Relaxed structures from a DFT study of the reaction SiH2Cl2(g) → SiH2Cl* + Cl* (dissociative adsorption) at the two atoms of one dimer (bare Ge and bare Ge) on otherwise H-covered Ge0.875Sn0.125(001)-2×1, strained to the lattice of Ge (−1.9%)

They can include metastable forms and reference structures, such as a clean host or a free molecule. Learned potentials proposed many of the starting structures, and made any amorphous part.

A slab (Cl2Ge99H48SiSn13), relaxed in r2SCAN+rVV10 with the first 64 atoms held:
163
Lattice="16.001 0 0 0 16.001 0 0 0 27.5" pbc="T T F"
H 14.001 0.708 6
H 14.001 3.292 6
H 14.001 4.708 6
H 14.001 7.292 6
H 2 0.843 6.119
H 6 0.843 6.119
H 10.001 0.843 6.119
H 2 3.157 6.119
H 6 3.157 6.119
H 10.001 3.157 6.119
H 2 4.844 6.119
H 6 4.844 6.119
H 10.001 4.844 6.119
H 2 7.157 6.119
H 6 7.157 6.119
H 10.001 7.157 6.119
H 2 8.844 6.119
H 6 8.844 6.119
H 10.001 8.844 6.119
H 14.001 8.844 6.119
H 2 11.157 6.119
H 6 11.157 6.119
H 10.001 11.157 6.119
H 14.001 11.157 6.119
H 2 12.844 6.119
H 6 12.844 6.119
H 10.001 12.844 6.119
H 14.001 12.844 6.119
H 2 15.158 6.119
H 6 15.158 6.119
H 10.001 15.158 6.119
H 14.001 15.158 6.119
Ge 2 2 7.136
Ge 6 2 7.136
Ge 10.001 2 7.136
Sn 14.001 2 7.136
Ge 2 6 7.136
Ge 6 6 7.136
Ge 10.001 6 7.136
Sn 14.001 6 7.136
Ge 2 10.001 7.136
Ge 6 10.001 7.136
Ge 10.001 10.001 7.136
Ge 14.001 10.001 7.136
Ge 2 14.001 7.136
Ge 6 14.001 7.136
Ge 10.001 14.001 7.136
Ge 14.001 14.001 7.136
Ge 0 2 8.596
Sn 4 2 8.596
Ge 8.001 2 8.596
Ge 12.001 2 8.596
Sn 0 6 8.596
Ge 4 6 8.596
Ge 8.001 6 8.596
Ge 12.001 6 8.596
Ge 0 10.001 8.596
Ge 4 10.001 8.596
Ge 8.001 10.001 8.596
Ge 12.001 10.001 8.596
Ge 0 14.001 8.596
Ge 4 14.001 8.596
Ge 8.001 14.001 8.596
Ge 12.001 14.001 8.596
Ge 8.002 0.004 10.033
Ge 12.022 0.001 10.032
Ge 7.871 4.008 9.988
Ge 12.085 3.993 9.989
Ge 4.001 7.997 10.013
Ge 11.962 8.007 9.978
Ge 4.03 12.003 10.002
Ge 7.997 12.005 10
Ge 12.039 11.995 10.028
Ge 15.989 11.999 10.017
Ge 15.939 15.998 10.019
Ge 15.999 3.898 10.115
Ge 3.995 4.099 10.115
Ge 0.092 8.107 10.071
Sn 7.957 7.991 10.198
Sn 4.039 15.903 10.278
Ge 2.011 12.006 11.388
Ge 10.014 11.994 11.381
Ge 10.014 15.98 11.392
Ge 13.998 3.854 11.52
Ge 1.985 4.001 11.469
Sn 9.988 4.013 11.468
Ge 2.05 8.028 11.452
Ge 14.019 12.038 11.531
Ge 6.025 12.07 11.486
Ge 1.823 15.982 11.538
Ge 13.985 15.994 11.538
Ge 5.967 4.032 11.578
Ge 10.135 8.035 11.554
Sn 14.001 8.106 11.563
Ge 5.827 7.929 11.65
Ge 6.172 15.989 11.713
Ge 10.006 13.982 12.748
Ge 1.935 2.009 12.85
Ge 1.956 6.014 12.828
Ge 2.027 10.034 12.823
Ge 1.946 13.958 12.843
Ge 10.003 1.881 12.888
Ge 10.077 10.056 12.859
Ge 5.935 2.037 13.039
Ge 10.022 6.103 12.989
Ge 14.008 14.008 12.986
Ge 13.965 1.944 13.06
Ge 5.917 5.974 13.122
Ge 14.036 10.158 13.137
Ge 6.063 13.962 13.09
Sn 14.005 5.885 13.165
Sn 6.045 10.042 13.172
Ge 3.858 2.044 14.337
Ge 3.897 13.922 14.338
Ge 11.91 13.998 14.275
Ge 0.057 2.027 14.398
Ge 11.885 1.956 14.42
Ge 3.821 6.008 14.385
Ge 0.145 10.033 14.388
Ge 11.966 10.082 14.444
Ge 8.177 13.926 14.369
Ge 0.053 13.973 14.381
Ge 0.196 5.983 14.514
Ge 8.299 9.934 14.543
Ge 3.805 10.027 14.502
Sn 8.03 1.966 14.604
Ge 11.86 5.936 14.605
Sn 8.046 6.225 14.704
Ge 10.998 8.042 15.474
Ge 3.266 4.003 15.647
Ge 0.786 3.964 15.729
Ge 0.741 8.035 15.693
Ge 3.221 7.994 15.69
Ge 0.703 12.02 15.696
Ge 3.187 12.026 15.711
Ge 8.831 12.005 15.676
Ge 11.303 12.086 15.662
Ge 11.316 15.921 15.655
Ge 0.581 15.994 15.658
Ge 11.247 3.909 15.793
Ge 8.825 15.794 15.786
Sn 3.249 15.982 15.805
Ge 8.785 4.037 15.961
Ge 8.654 8.254 16.358
H 14.048 10.14 16.924
H 15.918 15.98 17.046
H 3.872 3.967 17.06
H 3.779 7.957 17.123
H 0.185 8.078 17.127
H 0.138 11.988 17.129
H 3.742 12.103 17.143
H 8.303 12.072 17.119
H 11.916 12.195 17.068
H 11.927 15.829 17.065
H 11.919 3.86 17.177
H 0.26 3.96 17.173
H 8.371 15.588 17.241
H 8.376 3.96 17.441
H 3.861 15.986 17.413
Cl 12.934 7.668 17.887
Si 13.524 9.62 18.2
H 12.35 10.348 18.704
Cl 14.997 9.666 19.602

A slab (Cl2Ge99H48SiSn13), relaxed in r2SCAN+rVV10 with the first 64 atoms held:
163
Lattice="16.001 0 0 0 16.001 0 0 0 27.5" pbc="T T F"
H 14.001 0.708 6
H 14.001 3.292 6
H 14.001 4.708 6
H 14.001 7.292 6
H 2 0.843 6.119
H 6 0.843 6.119
H 10.001 0.843 6.119
H 2 3.157 6.119
H 6 3.157 6.119
H 10.001 3.157 6.119
H 2 4.844 6.119
H 6 4.844 6.119
H 10.001 4.844 6.119
H 2 7.157 6.119
H 6 7.157 6.119
H 10.001 7.157 6.119
H 2 8.844 6.119
H 6 8.844 6.119
H 10.001 8.844 6.119
H 14.001 8.844 6.119
H 2 11.157 6.119
H 6 11.157 6.119
H 10.001 11.157 6.119
H 14.001 11.157 6.119
H 2 12.844 6.119
H 6 12.844 6.119
H 10.001 12.844 6.119
H 14.001 12.844 6.119
H 2 15.158 6.119
H 6 15.158 6.119
H 10.001 15.158 6.119
H 14.001 15.158 6.119
Ge 2 2 7.136
Ge 6 2 7.136
Ge 10.001 2 7.136
Sn 14.001 2 7.136
Ge 2 6 7.136
Ge 6 6 7.136
Ge 10.001 6 7.136
Sn 14.001 6 7.136
Ge 2 10.001 7.136
Ge 6 10.001 7.136
Ge 10.001 10.001 7.136
Ge 14.001 10.001 7.136
Ge 2 14.001 7.136
Ge 6 14.001 7.136
Ge 10.001 14.001 7.136
Ge 14.001 14.001 7.136
Ge 0 2 8.596
Sn 4 2 8.596
Ge 8.001 2 8.596
Ge 12.001 2 8.596
Sn 0 6 8.596
Ge 4 6 8.596
Ge 8.001 6 8.596
Ge 12.001 6 8.596
Ge 0 10.001 8.596
Ge 4 10.001 8.596
Ge 8.001 10.001 8.596
Ge 12.001 10.001 8.596
Ge 0 14.001 8.596
Ge 4 14.001 8.596
Ge 8.001 14.001 8.596
Ge 12.001 14.001 8.596
Ge 8.002 0.002 10.034
Ge 12.022 0.001 10.032
Ge 7.882 4.011 9.995
Ge 12.088 3.994 9.99
Ge 4.003 7.996 10.013
Ge 11.961 8.007 9.978
Ge 4.026 12.003 10.002
Ge 7.989 12.009 9.994
Ge 12.037 11.996 10.027
Ge 15.987 11.999 10.017
Ge 15.94 15.997 10.019
Ge 0 3.898 10.115
Ge 4 4.099 10.116
Ge 0.093 8.105 10.07
Sn 7.957 7.988 10.198
Sn 4.041 15.903 10.279
Ge 2.007 12.003 11.389
Ge 10.003 12.007 11.366
Ge 10.015 15.979 11.392
Ge 14 3.853 11.521
Ge 1.99 3.999 11.468
Sn 10 4.031 11.485
Ge 2.05 8.028 11.452
Ge 14.018 12.036 11.53
Ge 6.021 12.072 11.482
Ge 1.824 15.98 11.538
Ge 13.986 15.988 11.537
Ge 5.973 4.032 11.579
Ge 10.134 8.036 11.554
Sn 14.001 8.103 11.56
Ge 5.828 7.928 11.652
Ge 6.174 15.988 11.715
Ge 1.937 2.007 12.85
Ge 1.964 6.011 12.825
Ge 2.018 10.031 12.826
Ge 10.059 10.072 12.828
Ge 1.945 13.956 12.842
Ge 10.01 13.981 12.753
Ge 10.001 1.883 12.882
Ge 5.939 2.037 13.04
Ge 10.048 6.123 13.023
Ge 14.004 14.003 12.99
Ge 13.967 1.939 13.056
Ge 5.927 5.973 13.124
Ge 14.031 10.154 13.131
Ge 6.064 13.96 13.092
Sn 14.003 5.885 13.168
Sn 6.04 10.046 13.166
Ge 3.86 2.04 14.337
Ge 3.896 13.917 14.338
Ge 11.911 13.979 14.29
Ge 11.885 1.943 14.405
Ge 0.058 2.022 14.397
Ge 3.829 6.004 14.384
Ge 0.135 10.029 14.395
Ge 11.939 10.081 14.391
Ge 8.18 13.922 14.371
Ge 0.052 13.968 14.379
Ge 0.202 5.98 14.508
Ge 8.294 9.937 14.529
Ge 3.802 10.028 14.497
Sn 8.034 1.967 14.607
Ge 11.892 5.939 14.665
Sn 8.054 6.226 14.717
Ge 10.987 8.063 15.46
Ge 3.27 4 15.646
Ge 0.79 3.961 15.724
Ge 0.752 8.029 15.691
Ge 3.231 7.992 15.685
Ge 0.695 12.017 15.699
Ge 3.18 12.023 15.711
Ge 8.835 11.999 15.675
Ge 11.309 12.052 15.668
Ge 11.318 15.915 15.653
Ge 0.582 15.989 15.656
Ge 11.258 3.883 15.795
Ge 8.827 15.792 15.785
Sn 3.249 15.978 15.803
Ge 8.797 4.034 15.968
Ge 8.652 8.269 16.355
H 15.919 15.977 17.045
H 3.872 3.964 17.061
H 13.935 6.163 17.118
H 3.783 7.957 17.12
H 0.214 8.058 17.135
H 0.127 11.985 17.128
H 3.738 12.098 17.142
H 8.297 12.06 17.114
H 11.931 12.108 17.073
H 11.928 15.84 17.065
H 11.936 3.78 17.171
H 0.261 3.963 17.17
H 8.374 15.59 17.241
H 8.392 3.955 17.449
H 3.858 15.983 17.413
Cl 13.181 8.888 17.69
Si 13.526 6.953 18.294
Cl 11.779 6.208 19.034
H 14.537 6.982 19.363

A slab (Cl2Ge99H48SiSn13), relaxed in r2SCAN+rVV10 with the first 64 atoms held:
163
Lattice="16.001 0 0 0 16.001 0 0 0 27.5" pbc="T T F"
H 14.001 0.708 6
H 14.001 3.292 6
H 14.001 4.708 6
H 14.001 7.292 6
H 2 0.843 6.119
H 6 0.843 6.119
H 10.001 0.843 6.119
H 2 3.157 6.119
H 6 3.157 6.119
H 10.001 3.157 6.119
H 2 4.844 6.119
H 6 4.844 6.119
H 10.001 4.844 6.119
H 2 7.157 6.119
H 6 7.157 6.119
H 10.001 7.157 6.119
H 2 8.844 6.119
H 6 8.844 6.119
H 10.001 8.844 6.119
H 14.001 8.844 6.119
H 2 11.157 6.119
H 6 11.157 6.119
H 10.001 11.157 6.119
H 14.001 11.157 6.119
H 2 12.844 6.119
H 6 12.844 6.119
H 10.001 12.844 6.119
H 14.001 12.844 6.119
H 2 15.158 6.119
H 6 15.158 6.119
H 10.001 15.158 6.119
H 14.001 15.158 6.119
Ge 2 2 7.136
Ge 6 2 7.136
Ge 10.001 2 7.136
Sn 14.001 2 7.136
Ge 2 6 7.136
Ge 6 6 7.136
Ge 10.001 6 7.136
Sn 14.001 6 7.136
Ge 2 10.001 7.136
Ge 6 10.001 7.136
Ge 10.001 10.001 7.136
Ge 14.001 10.001 7.136
Ge 2 14.001 7.136
Ge 6 14.001 7.136
Ge 10.001 14.001 7.136
Ge 14.001 14.001 7.136
Ge 0 2 8.596
Sn 4 2 8.596
Ge 8.001 2 8.596
Ge 12.001 2 8.596
Sn 0 6 8.596
Ge 4 6 8.596
Ge 8.001 6 8.596
Ge 12.001 6 8.596
Ge 0 10.001 8.596
Ge 4 10.001 8.596
Ge 8.001 10.001 8.596
Ge 12.001 10.001 8.596
Ge 0 14.001 8.596
Ge 4 14.001 8.596
Ge 8.001 14.001 8.596
Ge 12.001 14.001 8.596
Ge 8.002 0.002 10.035
Ge 12.021 0.002 10.031
Ge 7.881 4.011 9.995
Ge 12.088 3.993 9.986
Ge 4.003 7.997 10.013
Ge 11.959 8.007 9.978
Ge 4.028 12.003 10.002
Ge 7.992 12.006 9.999
Ge 12.037 11.996 10.026
Ge 15.989 11.999 10.016
Ge 15.938 15.998 10.018
Ge 0.001 3.897 10.113
Ge 3.999 4.099 10.114
Ge 0.093 8.106 10.071
Sn 7.955 7.99 10.201
Sn 4.04 15.903 10.278
Ge 2.01 12.003 11.388
Ge 10.01 11.999 11.375
Ge 10.016 15.981 11.393
Ge 13.999 3.848 11.515
Ge 1.989 3.999 11.467
Sn 10.003 4.028 11.481
Ge 2.052 8.03 11.452
Ge 14.017 12.039 11.525
Ge 6.021 12.068 11.487
Ge 1.823 15.982 11.535
Ge 13.983 15.992 11.536
Ge 5.969 4.032 11.578
Ge 10.133 8.041 11.558
Sn 13.999 8.103 11.559
Ge 5.826 7.935 11.656
Ge 6.172 15.986 11.714
Ge 1.936 2.007 12.847
Ge 1.958 6.012 12.821
Ge 2.028 10.034 12.827
Ge 1.943 13.959 12.837
Ge 10.011 13.981 12.75
Ge 10.004 1.884 12.886
Ge 10.065 10.067 12.852
Ge 5.933 2.036 13.038
Ge 10.047 6.123 13.018
Ge 14.004 14.006 12.983
Ge 13.966 1.94 13.059
Ge 5.91 5.975 13.12
Ge 14.032 10.158 13.124
Ge 6.06 13.959 13.093
Sn 14.005 5.878 13.156
Sn 6.031 10.047 13.185
Ge 3.857 2.041 14.337
Ge 3.891 13.919 14.335
Ge 11.913 13.982 14.284
Ge 11.885 1.943 14.417
Ge 0.058 2.025 14.395
Ge 3.815 6.01 14.386
Ge 0.135 10.031 14.376
Ge 11.963 10.076 14.425
Ge 8.179 13.923 14.366
Ge 0.049 13.973 14.372
Ge 0.197 5.98 14.502
Ge 3.795 10.027 14.522
Ge 8.289 9.951 14.544
Sn 8.029 1.959 14.601
Ge 11.901 5.924 14.661
Sn 8.042 6.207 14.699
Ge 11.002 8.038 15.436
Ge 3.265 4.002 15.644
Ge 0.785 3.963 15.723
Ge 0.721 8.033 15.684
Ge 3.199 7.988 15.697
Ge 0.681 12.018 15.685
Ge 3.162 12.035 15.714
Ge 8.843 12.012 15.683
Ge 11.314 12.063 15.671
Ge 11.317 15.911 15.656
Ge 0.579 15.991 15.653
Ge 11.245 3.884 15.804
Ge 8.825 15.79 15.785
Sn 3.246 15.979 15.803
Ge 8.783 4.027 15.963
Ge 8.681 8.241 16.309
H 15.914 15.977 17.041
H 3.869 3.967 17.058
H 3.737 7.927 17.133
H 0.145 8.073 17.109
H 0.109 11.986 17.112
H 8.323 12.109 17.125
H 11.929 12.134 17.078
H 11.925 15.831 17.068
H 11.906 3.819 17.192
H 0.256 3.962 17.167
H 3.692 12.141 17.15
H 8.369 15.586 17.239
H 8.372 3.957 17.443
H 3.856 15.982 17.411
Cl 5.897 10.17 17.781
H 8.513 10.224 19.008
Si 7.191 9.639 19.281
H 7.201 8.173 19.407
Cl 6.497 10.431 21.036
